LaOs2 (P63/mmc) by r²SCAN, corrected for spin-orbit coupling => heat of formation -0.1 eV atom⁻¹